DFT results

Calculations on Ru self-diffusion along the coincidence interface of Ru(0001) with two sheets of graphene (lattice-matched at 13:16 surface cells with a 13.9° twist, mismatch strain of -1% and -1% taken up by graphene) with RPBE+D4 (remark: the same calculation in r2SCAN missed its lab check; an idealized interface; its dispersion energy is unsure) yield a formation energy of the Ru self-interstitial atom (SIA) of 3.79 eV.